{"compound": "ordered Hf0.5Zr0.5O2", "space_group": "Pc", "system": "complex formed by Y replacing Zr and a vacant O site (Y(Zr)–Va(O)), polar orthorhombic phase, Hf and Zr in alternate (001) planes, charge 0, spin 1/2, on the O site with 1 Hf and 2 Zr at a mean 2.11 Å, about C1 symmetry, nucleus: Zr with 6 O at 2.01 to 2.25 Å, 3.59 Å from the atom with the most spin", "method": "HSE06", "remark": "the isotropic part lacks core polarization", "b(⁹¹Zr) (axial hf coupling, A∥ = a + 2b) [MHz]": -10.5}
{"compound": "m-ZrO2", "system": "complex formed by Hf replacing Zr and N replacing O (Hf(Zr)–N(O)), charge 0, spin 1/2, on the O site with 3 Zr at a mean 2.09 Å, about C1 symmetry, nucleus: Zr with 6 O at 2.07 to 2.28 Å and 1 N at 2.12 Å, 2.12 Å from the atom with the most spin", "method": "DD-PBE0 on HSE06 geometries", "remark": "this charge is never the stable one; the isotropic part lacks core polarization", "b(⁹¹Zr) (axial hf coupling, A∥ = a + 2b) [MHz]": -1.86}